DFT results

Co1 Ge2 Ni3 Si2 (space group P4mm, no. 99), +1.6% uniaxial strain along [001] | PBE | DOS near EF (about ±0.2 eV): 0.218 states/eV per atom
Cu3 Ni3 Sn2 (space group Amm2, no. 38), -0.75% biaxial strain in the (001) plane | PBEsol | DOS near EF (about ±0.2 eV): 0.512 states/eV per atom | E(ε) − E(0): 1.237 meV/atom | direction-averaged in-plane stress σip (positive for tension): -1.841 GPa
L10 CoNi (space group P4/mmm, no. 123) | r2SCAN | DOS near EF (about ±0.2 eV): 0.691 states/eV per atom | Fermi velocity averaged over the Fermi surface: 4.575 10⁵ m/s | spin polarisation of the electronic states near the Fermi level: -63.54 % | GH: 91.91 GPa | Hill Young's modulus EH: 242.4 GPa | elastic constant C11: 452.8 GPa [experiment: CoNi (fcc, Fm-3m): shear modulus 69.6 GPa, Young's modulus 183.4 GPa (tensile test)]
N4 Nb2 Ta1 Zr1 (space group P4/mmm, no. 123) | PBE | DOS near EF (about ±0.2 eV): 0.444 states/eV per atom